{"compound": "the gas-phase reaction Hf(OMe)4 + NH3 → Hf(NH2)(OMe)3 + MeOH", "method": "ωB97M-V//PBE0-D3(BJ)", "remark": "not checked against measurements", "reaction free energy at 700 K and 1 bar [kJ/mol]": 39}